Computed values

Within r2SCAN+D3(BJ), Zr₃TeSe₅ (space group #157) (remark: without LO-TO splitting) is found to have a highest-frequency Γ mode without LO–TO splitting of 247 cm^-1.